Calculated properties

crystal  space group  case  theory  result
GaAs with 38% AlAs, doped with 10^20.5 cm⁻³ Be, grown at 900 °C with anion share 0.7  -  -  Ours   (r2SCAN)  acceptor energy level 0.0345 eV
KNbTe2  P63/mmc  -  r2SCAN+rVV10  formation energy per atom -0.78 eV/atom
ZrO2: monoclinic ZrO2 with 1 C and 1 Y added, and 1 Zr removed, in charge state −1, structure 4ad6f3  -  -  Ours   (PBEsol)  energy referenced to the starting point -0.19 eV
Ge4 Mg1 Rh6  P-6m2, no. 187  -  r2SCAN meta-GGA  theoretical density 9.35 g/cc; energy above the lowest-energy combination of other phases 2 meV atom⁻¹; cohesive energy of the solid 5.10 eV/atom; DOS at EF 0.38 per eV per atom
B1 Cs1 K2 N2  I4/mmm, no. 139  -  HSE06 hybrid DFT  theoretical smallest valence-to-conduction band separation at the same k-point 3.16 eV
Lu1 Mg2  P4/nmm, no. 129  -  r2SCAN meta-GGA  atomic volume 24.8 Å^3/atom
Ge1 Rh3 Sr2(0001)  R-3m, no. 166  -  r2SCAN meta-GGA  WF 2.18 eV
GdPd3P  P4/nmm  (001) surface  RPBE  adsorption energy of atomic nitrogen at the GGA-RPBE level 0.31 eV